Simulation summary

[r2SCAN] L21 ScAu2In: magnetic moment per atom = 0.0 μ_B/atom